Crystal  Space group  Case  Theory  E_form [eV per atom]  expt.
RbLiMoO4  I-4  -  r²SCAN  -2.31  -
rubidium molybdenum oxide (Rb2MoO4)  Fd-3m, No. 227  -  r²SCAN  -2.21  Rb2MoO4 (C2/m): formation enthalpy = -1493.7 kJ/mol
SeBr2  Pbcn, No. 60  -  r2SCAN+D4  -0.07  -
sodium thallium bromide (Na4TlBr5)  I4/m, No. 87  -  r2SCAN+rVV10  -1.60  -
Cu4SiAs2P6  P-1, No. 2  -  r2SCANh  -0.15  -
cesium manganese oxide (CsMn3O6)  C2/m, No. 12  -  r2SCAN+U+rVV10  -1.96  -
ScNbO4  I41md  -  r²SCAN  -3.32  -
cesium nickel oxide (Cs4NiO5)  P-1, No. 2  -  r2SCAN+U  -1.19  -
scandium palladium silver silicide (ScPdAgSi2)  I-4m2, No. 119  nonmagnetic calculation  r²SCAN  -0.54  -
CeRe2SiC  Cmcm  -  r²SCAN  -0.51  -
manganese niobium vanadium oxide (Mn2NbVO6)  R3, No. 146  -  r²SCAN  -2.47  -
VPt6Be intermetallic  Fm-3m, No. 225  -  r²SCAN  -0.41  -
tungsten phosphide (WP2)  C2/m, No. 12  -  r²SCAN  -0.39  -
La3Ac3Sb2Se6  R3  -  r2SCAN+rVV10  -2.12  -
HfFe3Co8Al4 intermetallic  Pm-3m, No. 221  -  r²SCAN  -0.40  -
Ba5Sb3As  P6_3/mcm, No. 193  -  r²SCAN  -1.20  -